crystal  case  functional  remark  apparent activation barrier, referenced to the gas-phase reactant [eV]
reaction chd* → cyclo[CH2CHCHCHCHCH]* + H* on Si-terminated C54-TiSi2(111)  chd: 1,3-cyclohexadiene  RPBE//rev-vdW-DF2  -  1.05
the reaction Ru(EtCp)(dmpd)* → Ru(CH3C(CH)CHC(CH2)CH3)(EtCp)* + H* on Ru(0001) precovered with 1.3 dmpd per nm²  1.59 nm² cell, dmpd: 2,4-dimethylpentadienyl  rev-vdW-DF2  this method missed its lab check on clean surfaces' barriers; any barrier to entering the layer is left out  -0.49
decomposition of adsorbed SiI<sub>3</sub>N(C(CH<sub>3</sub>)(NCH(CH<sub>3</sub>)<sub>2</sub>))(CH(CH<sub>3</sub>)<sub>2</sub>) to adsorbed SiI<sub>2</sub>N(C(CH<sub>3</sub>)(NCH(CH<sub>3</sub>)<sub>2</sub>))(CH(CH<sub>3</sub>)<sub>2</sub>) and an adsorbed iodine atom on the Co/Si-terminated (100) surface of CoSi  -  r2SCAN+rVV10//rev-vdW-DF2  the same calculation in rev-vdW-DF2 missed its lab check; only an estimate, as no saddle converged; the slab's lower magnetic state isn't used  -2.63
the reaction MoOI4* → MoOI3* + I* on Si-terminated tetragonal MoSi2(112)  -  r2SCAN+rVV10//rev-vdW-DF2  the same calculation in rev-vdW-DF2 missed its lab check  -4.54